{"formula": "β-Si₃N₄", "sg": "No. 176", "case": "Hf–O complex (Hf_Si–Oᵢ), charge -1, spin 1/2, about C1 symmetry, nucleus: N with 2 Si at 1.68 to 1.69 Å and 1 Hf at 2.02 Å, 2.63 Å from the atom with the most spin", "xc": "HSE06", "remark": "this charge is never the stable one", "¹⁴N A-tensor eigenvalue of smallest magnitude [MHz]": 0.09, "¹⁴N A-tensor eigenvalue of intermediate magnitude [MHz]": 0.31, "largest-magnitude principal component of the nitrogen-14 hyperfine interaction [MHz]": 2.13, "core contribution to A_iso(¹⁴N) [MHz]": -0.38}
{"formula": "wurtzite AlN", "sg": "P63mc", "case": "Li on Al's site next to Zn on Al's site, charge 0, spin 3/2, about Cs symmetry, nucleus: N with 3 Al at 1.89 to 1.92 Å and 1 Li at 2.13 Å, with the most spin, mean of 2 alike", "xc": "HSE06", "¹⁴N A-tensor eigenvalue of smallest magnitude [MHz]": -5.16, "¹⁴N A-tensor eigenvalue of intermediate magnitude [MHz]": -5.24, "largest-magnitude principal component of the nitrogen-14 hyperfine interaction [MHz]": 29.5, "core contribution to A_iso(¹⁴N) [MHz]": -11.4}
{"formula": "wurtzite GaN", "case": "Re-on-Ga substitution, charge +2, spin 1, about C3v symmetry, nucleus: N with 1 Re at 1.92 Å and 3 Ga at 2.02 to 2.04 Å, 1.92 Å from the atom with the most spin, mean of 3 alike", "xc": "HSE06", "¹⁴N A-tensor eigenvalue of smallest magnitude [MHz]": 0.45, "¹⁴N A-tensor eigenvalue of intermediate magnitude [MHz]": -0.86, "largest-magnitude principal component of the nitrogen-14 hyperfine interaction [MHz]": -4.28, "core contribution to A_iso(¹⁴N) [MHz]": -1.28}